Calculated properties

TiRh2In (space group Fm-3m, cubic) was studied in LDA, where its volume per atom equals 14.9 A^3/atom.